First-principles data

model SiOCH: methylated a-SiO2, 2.8 Si-CH3 nm⁻², 1.4 OH nm⁻², reaction OH* + OctPO3H2 → C8H18O3P* + H2O (OctPO3H2 = octylphosphonic acid), 2.90 nm² cell, gas at 10 Pa
functional: transition-state theory on optB88-vdW//r2SCAN+rVV10
remark: not checked against measurements; one patch of a glass that a learned potential made; the slab may have a lower form
Arrhenius activation energy of desorption of the gaseous product (250 °C): 0.41 eV
log10 of the rate constant of desorption of the gaseous product in s⁻¹ (250 °C): 11.1

amorphous HfO2 with 6.7 OH/nm², reaction OH* + CF3COOH → O2CCF3* + H2O, 1.19 nm² cell, gas at 10 Pa
functional: transition-state theory on ωB97M-V//r2SCAN+rVV10
remark: not checked against measurements; an upper limit; one patch of a glass that a learned potential made; with estimated vibrations
Arrhenius activation energy of desorption of the gaseous product (250 °C): 0.60 eV
log10 of the rate constant of desorption of the gaseous product in s⁻¹ (250 °C): 10.0

amorphous Si3N4 surface with 4.3 NH2 nm⁻² and 4.3 NH nm⁻², reaction N-H* + MoOF4 → N-MoOF3* + HF at a full inhibitor layer of acetic acid (bound by AcOH + NH2* → C2H3O2* + NH3; 4.3 per nm²), 1.16 nm² cell, gas at 10 Pa
functional: transition-state theory on r2SCAN+rVV10
remark: not checked against measurements; its edge-sharing tetrahedra may be unusually reactive; one patch of a glass that a learned potential made; the slab has a lower form; with estimated vibrations
Arrhenius activation energy of desorption of the gaseous product (400 °C): 0.53 eV
log10 of the prefactor of desorption of the gaseous product in s⁻¹ (400 °C): 14.2
log10 of the rate constant of desorption of the gaseous product in s⁻¹ (400 °C): 10.2